Simulation summary

wurtzite AlN, Si$_\text{Al}$–Y$_\text{Al}$ pair, minimum-energy configuration at every charge state by HSE06 (remark: a charge isn't stable at this strain; not checked against measurements) -> defect level E(+1/0) − E$_{v}$, (001) biaxial strain of +2% 5.040 eV
alpha-Al$_{2}$O$_{3}$, C$_\text{Al}$–Ge$_\text{Al}$ pair, minimum-energy configuration at every charge state by HSE06 (remark: the supercell may bias an open shell's anisotropy; a charge isn't stable at this strain; not checked against measurements) -> defect level E(+2/+1) − E$_{v}$, (001) biaxial strain of +2% 4.440 eV
ordered Hf$_{0.5}$Zr$_{0.5}$O$_{2}$ (Pc, No. 7), C$_\text{O}$–Sr$_\text{Hf}$ pair, ordered alloy, lowest-energy configuration for each charge state by HSE06 (remark: the supercell may bias an open shell's anisotropy; its two charges lie on unlike sites or axes; a charge isn't stable at this strain; not checked against measurements) -> defect level E(0/-1) − E$_{v}$, (001) biaxial strain of +2% 3.728 eV